Calculations on a Si atom occupying an In lattice site (site 6 of 6) in monoclinic In₂PAs in Pm (1/12 substitution) with PBE+D3(BJ) yield a theoretical highest occupied to lowest unoccupied eigenvalue gap of 0.000 eV.
Calculations on the (100) surface of Ca2MgPtPd in Imm2 (8.7 Å film) with PBE yield a work function Φ of 3.2 eV.